| formula | space group | method | result |
|---|---|---|---|
| NiAu5Zn4 | P4/mmm | r2SCAN | position of the reflectivity dip 440 nm; R at the reflectance dip 55 % |
| Sr2ZnReO6 | I4/m | r2SCAN | intensity reflection coefficient at 450 nm 21 %; intensity reflection coefficient at 550 nm 17 %; intensity reflection coefficient at 633 nm 16 %; intensity reflection coefficient at 650 nm 15 % |
| ZnIn2SnO6 | R3, no. 146 | r²SCAN shifted to the HSE06 gap | direct optical absorption onset E_onset at 1 μm⁻¹ 3.43 eV; calculated optical absorption onset relative to E_g 0.46 eV; direct optical absorption onset E_onset at 10 μm⁻¹ 4.20 eV; 589 nm absorption coefficient due to k-conserving transitions 0.00 per μm; photovoltaic efficiency limit of a 0.5 μm film from direct optical transitions 1.9 % |
| Y2CrPt3Ge4 | P-4m2 | r2SCAN | shortest Pt–Ge bond length 2.45 Å; shortest Cr–Ge bond length 2.55 Å; shortest Y–Ge bond length 3.12 Å |
| In3GaSn2 | Cmmm | r2SCAN | 44 component of the elastic stiffness tensor in Voigt notation 5.7 GPa; 55 component of the elastic stiffness tensor in Voigt notation 16.2 GPa; 66 component of the elastic stiffness tensor in Voigt notation 8.3 GPa |
| Zr3RhPdAuZn3 | P-6, no. 174 | r2SCAN | D(E_F) 0.51 per eV per atom |
| Ca8Pt2Zn | Cm, no. 8 | r2SCAN | heat of formation -0.5 eV per atom |
| Ta3Co3N | Fd-3m | r2SCAN | log-log slope of magnetic moment versus volume 1.79; hydrostatic bulk modulus 240 GPa |